First-principles data

crystal, space group, functional, result
Rh5TiY4, P4/mmm, DFT (r2SCAN), ⟨V_Bader⟩(Y) 14.4 Å³; ⟨V_Bader⟩(Ti) 10.2 Å³; ⟨V_Bader⟩(Rh) 24.2 Å³
Ag3Cl7Mo, Cm, hybrid DFT (HSE06), largest magnitude of the magnetisation integrated over one Mo-centred atomic sphere 1.39 μB
BaSrHfSnO6, F-43m, DFT (r2SCAN), mean net atomic charge of Ba from Bader analysis 1.58 e; mean net atomic charge of Sr from Bader analysis 1.65 e; mean net atomic charge of Hf from Bader analysis 2.68 e; mean net atomic charge of Sn from Bader analysis 2.59 e; mean net atomic charge of O from Bader analysis -1.42 e
C4H20I8N2O4Sb2, P21/c, r²SCAN+rVV10, me* (DOS) 6.5 m₀; Nc at 300 K 4.2e+20 per cm³; energy offset of the second conduction band from the first 0.00 eV; valence-band hole effective mass 0.63 m₀; valence-band density-of-states effective mass 0.59 m₀; VB effective density of states at 300 K 1.2e+19 per cm³
Sb2SnSr, I4/mcm, r²SCAN+rVV10, ⟨V_Bader⟩(Sr) 20.5 Å³; ⟨V_Bader⟩(Sn) 26.3 Å³; ⟨V_Bader⟩(Sb) 38.7 Å³
Cu2LaScSn2, P-3m1, DFT (r2SCAN), ε1 at 633 nm 5.6; ε2 at 633 nm 16
CLi3O7PZn, P2_1, DFT (r2SCAN), oxygen 2p occupation number per atom 5.1; VBM-referenced center of mass of the occupied O 2p partial DOS -3.22 eV
Co16La2Ti, R3m, DFT (r2SCAN), density of states at the Fermi level 0.85 per eV per atom
AsHgP, R3m, r²SCAN+rVV10, C11 101 GPa; C12 22.6 GPa; C13 11.4 GPa; C33 28.7 GPa; C44 4.7 GPa; C14 1.0 GPa
IrLiSnZr, F-43m, r²SCAN shifted to the HSE06 gap, α_direct at λ = 589 nm 0.00 per μm; ideal solar cell efficiency for a 0.5 μm thick absorber with direct absorption only 8.1 %
CaMnS3Sr, Pnma, DFT (r2SCAN), "c-axis hole effective mass 6.3 m₀; a-axis hole effective mass 6.8 m₀; b-axis hole mass mh,b 16 m₀"
Mn2NbTa, P4/mmm, DFT (r2SCAN), "ħω_p (intraband, unscreened) 4.88 eV; lowest-energy plasmon 22.07 eV; solar absorptance of an opaque sample 42 %; light transmittance τv of a 10 nm layer 9 %; hyperbolic bandwidth 0.00 eV; average interband dielectric loss factor ε″ over the 800–2500 nm band 13"
AsGa2Ta5, Fmmm, DFT (r2SCAN), shear modulus 94.8 GPa; Young's modulus E 246 GPa; lateral contraction ratio ν 0.30; crystallographic density Dx 14.1 g/cm^3; bulk modulus −V(∂P/∂V) 200 GPa; elastic anisotropy (universal index) 0.48
AsClHg3S4, P6_3mc, DFT (r2SCAN), cell volume per atom 25 Å^3/atom
F3HMgRb2, Immm, r²SCAN + spin-orbit coupling, SOC-induced valence-band spin splitting 0.00 meV; coefficient α of the SOC-induced valence-band spin splitting 0.00 eV Å; spin splitting of the conduction band 0.00 meV; CB spin-splitting coefficient α 0.00 eV Å
AgBaGaIn2, I4mm, DFT (r2SCAN), volume-normalized absorption cross section of a small nanosphere in water (400–700 nm) 15 μm²/μm³; volume-normalized absorption cross section of a small nanosphere in water (700–1350 nm) 5.7 μm²/μm³
Bi4SSe5, C2/m, r²SCAN+rVV10, C46 -9.2 GPa
CuMnZn6, P4/mmm, DFT (r2SCAN), shear modulus 39.0 GPa; Young's modulus E 104 GPa; lateral contraction ratio ν 0.34; crystallographic density Dx 7.85 g/cm^3; bulk modulus −V(∂P/∂V) 106 GPa; elastic anisotropy (universal index) 3.6
NbS8TaW2, Pmm2, hybrid DFT (HSE06), calculated electronic band gap 0.0 eV
CeCu2S5Sr2, C2/m, DFT (r2SCAN), me* 20.00 m₀
CuTaZn2, P4mm, DFT (r2SCAN), Vzz(Ta) 16.6 ×10²¹ V/m²; asymmetry parameter η of the Ta EFG tensor 0.00; magnitude of CQ(Ta) 1270 MHz; frequency of the uppermost Ta NQR line 272 MHz; Vzz(Cu) -0.73 ×10²¹ V/m²; asymmetry parameter η of the Cu EFG tensor 0.00
Ag2BaSe2SiTe2, C2, r²SCAN+rVV10, dNN(Si–Se) 2.27 Å; dNN(Si–Te) 2.52 Å; dNN(Ag–Se) 2.69 Å; dNN(Ag–Te) 2.69 Å; dNN(Ba–Se) 3.40 Å
C7H6MnN4O2, P2_1/c, r²SCAN+rVV10, nitrogen 2p occupation number per atom 3.5; VBM-referenced center of mass of the occupied N 2p partial DOS -6.21 eV; hydrogen 1s occupation number per atom 0.6; VBM-referenced center of mass of the occupied H 1s partial DOS -7.07 eV
Rb3Bi2USe6, C2/m, r²SCAN+rVV10 shifted to the HSE06 gap, static refractive index n(0) 2.66; optical permittivity ε_opt 7.09; optical constant n at 589 nm 2.82; long-wavelength birefringence 0.342; optical birefringence at 589 nm 0.324; direct absorption onset at α = 1 μm⁻¹ 1.44 eV
Ca2NiRhO6, P21/c, r²SCAN+U, me* (DOS) 5.1 m₀; Nc at 300 K 2.9e+20 per cm³; separation between the lowest conduction band and the next one of the same spin 0.00 eV; valence-band hole effective mass 10 m₀; valence-band density-of-states effective mass 9.3 m₀; VB effective density of states at 300 K 7.2e+20 per cm³
Fe3Ni5, Cmmm, DFT (r2SCAN), density of states at the Fermi level 0.51 per eV per atom
LaRh3Ge2, P6/mmm, DFT (r2SCAN), lanthanum 5d occupation number per atom 2.0; EF-referenced center of mass of the occupied La 5d partial DOS -2.88 eV; lanthanum 4f occupation number per atom 0.2; EF-referenced center of mass of the occupied La 4f partial DOS -2.06 eV; rhodium 4d occupation number per atom 8.4; EF-referenced center of mass of the occupied Rh 4d partial DOS -2.81 eV
GeHgS, P3m1, r²SCAN+rVV10, calculated direct band gap with SOC 1.47 eV
C2SZr4, R-3m, DFT (r2SCAN), Zr 4d partial density of states at the Fermi level per eV per Zr atom 0.51; C 2p partial density of states at the Fermi level per eV per C atom 0.087; S 3p partial density of states at the Fermi level per eV per S atom 0.036
Al9Co4Sc11, Cmmm, DFT (r2SCAN), cell volume per atom 18 Å^3/atom
CaYAuSi3, Fmmm, DFT (r2SCAN), shear modulus 59.4 GPa; Young's modulus E 146 GPa; lateral contraction ratio ν 0.23; crystallographic density Dx 5.58 g/cm^3; bulk modulus −V(∂P/∂V) 86.3 GPa; elastic anisotropy (universal index) 0.38
CuNiPdTi, I-4m2, DFT (r2SCAN), dip position in the reflection spectrum 410 nm; reflectivity at the dip wavelength 54 %